DFT results

r2SCAN with HSE06 band edges run on quartz (SiO₂) (P3₂21), As interstitial (Asᵢ), best-case growth conditions for incorporation, μ_As = 0 eV with the elemental standard state as zero (remark: a lower state may be missing; an unsure finite-size correction; not checked against measurements) finished: formation energy (charge +3, Fermi level at VBM) = -2.27 eV, formation energy (charge +2, Fermi level at VBM) = -1.00 eV, formation energy (charge -3, Fermi level at VBM) = 24.84 eV
PBE0-D3(BJ)//ωB97X-D3(BJ) run on gas-phase dissociative electron attachment e⁻ + nPr → CH3CH2CH + H⁻, parent molecule: propyl radical (remark: not checked against measurements; a ground state's spin is unsure) finished: thermodynamic threshold (T = 0 K) = 3.91 eV
DFT (PBEsol) run on vacancy-compensated Sr-doped Hf₀.₅Zr₀.₅O₂ (monoclinic, P21/c) with 3.12% Sr on cation sites and 1.56% vacancies on O sites, +2% biaxial strain relative to the polar phase's (111) plane, lowest-energy orientation for this phase, one Zr₁₆Hf₁₅SrO₆₃ SQS cell (remark: not checked against measurements) finished: tr(ε^S)/3 (static, relative) = 20.7, ε⊥ at constant strain (long axis ≈55°, twofold axis ≈55° to the film normal, normal within the obtuse monoclinic angle) = 21.7, ε∞ (mean) = 5.24, lowest principal static κ at fixed strain = 17.3, middle principal static relative permittivity at fixed strain = 22.1, largest principal static εr at constant strain = 22.6
HSE06 on r2SCAN geometries run on amorphous In-Zn-O with In:Zn = 2:1, H atom (neighbours In at 1.81 Å (which has 4 O), In at 2.12 Å (4 O); nearest O at 2.76 and 2.78 Å) at an O vacancy holding one H (charge +1; as H on metal; the missing O was bonded to 3 In; nearest metals In at 1.8 Å, In at 2.1 Å, In at 3.5 Å, In at 3.6 Å and In at 3.6 Å) (remark: such values missed their lab check, which had only other elements; a learned potential made the glass; includes a lasting rearrangement of the glass) finished: ²H quadrupole coupling constant C_Q = 0.067 MHz, EFG asymmetry parameter η = 0.04